Calculated properties

We ran PBEsol+SOC on CeAgSi$_2$ [Cmcm, #63] and found that its density of states N(E) averaged over approximately E$_F$ ± 0.2 eV is 1.604 states/eV per atom, its maximum local spin moment is 0.224 μ_B and its magnitude of the largest atomic orbital magnetic moment is 0.223 μ_B. When a neutral O-site vacancy (V$_\text{O}$) (site 2 of 8) in CdZnGeO$_4$ [Cm, #8] (28-atom cell, from the pure elements) is calculated with SevenNet-l3i5+D3(BJ) (machine-learned potential), the defect formation energy is 3.18 eV. When W replacing Nb (W$_\text{Nb}$) (site 2 of 2) in Ta$_2$Nb$_3$VN$_6$ [P-6m2, #187] (1 in 12) is calculated with PET-MAD-S 1.6 (machine-learned potential), the substitution energy E$_{sub}$ is 2.57 eV. We ran HSEsol+SOC on a sheet of Sr2TeBr2 [R-3m] (3 layers) (remark: doubtful: the result may owe much to the strain of another method's geometry) and found that its calculated band gap is 3.38 eV.